Calculations on Ca2Rh4SnSb3 in P-4m2 with r2SCAN meta-GGA yield a volume of 21.1 Å³/atom.